Compound  Symmetry  Case  Method  Remark  top zone-centre optical mode [cm-1]
Nb5Pt  C2/m  -  PET-OMat-S (machine-learned potential)  without LO-TO splitting  237
TlPbBr3  I4/mcm  -  PET-OMAD-S (machine-learned potential)  without LO-TO splitting  160
Mg3Cu4Ga  I4/mmm  -  HSE06 hybrid DFT  without LO-TO splitting  290
MgHf2Ni9  P4/mmm  -  PET-OMat-S (machine-learned potential)  without LO-TO splitting  336
Hf6N6TeS2  P-31m  -  PET-MAD-S 1.6 (machine-learned potential)  without LO-TO splitting  669
KSnBi  P63mc  -  DFT-LDA  without LO-TO splitting  157
B7P2AsSb4  R3m  -  PET-MAD-S 1.6 (machine-learned potential)  without LO-TO splitting  776
Co6RuNi  Pmm2  -  MACE-MPA-0 (machine-learned potential)  without LO-TO splitting  268
Zn4As  Pm-3m  -  PET-OMAD-S (machine-learned potential)  without LO-TO splitting  298
ScPtAg2  P4/mmm  -  GGA-PBEsol  without LO-TO splitting  211
ordered LaP0.8Sb0.2  R-3m  -  SevenNet-l3i5 (machine-learned potential)  without LO-TO splitting  254
CuCd2AlTe4  I-42m  -  PET-MAD-S 1.6 (machine-learned potential)  without LO-TO splitting  293
RhCoHgAl  F-43m  -  r2SCAN meta-GGA  doubtful: the cells may be in different spin or electronic states, so their differences needn't come from the stated change; without LO-TO splitting  237
PtPdTe3Se  P3m1  -  GGA-PBEsol  without LO-TO splitting  196
K2AgCoCl6  P-3m1  -  GGA-PBEsol  without LO-TO splitting  340
HgZn4Se4Te  R3m  -  MACE-MPA-0+D3(BJ) (machine-learned potential)  without LO-TO splitting  230
Sr2SnSb2  Immm  -  PET-OMAD-S (machine-learned potential)  without LO-TO splitting  151
HfZrO2Se2  Pmm2  at 2 GPa  GGA-PBEsol  without LO-TO splitting  500
C15 ScAl2  Fd-3m  -  MACE-MPA-0 (machine-learned potential)  without LO-TO splitting  418
KNaAl2Ge2  P4mm  -  optB86b-vdW  without LO-TO splitting  315
Ca5BiPO2  Cm  -  MACE-MPA-0 (machine-learned potential)  without LO-TO splitting  342
C4H4N6S2  C2/c  -  r2SCAN+D3(BJ)  without LO-TO splitting  3259
Ru4Ni5  I4/mmm  -  GGA-PBEsol  without LO-TO splitting  276
BeAg2VSe4  I-4  -  MACE-MPA-0 (machine-learned potential)  without LO-TO splitting  393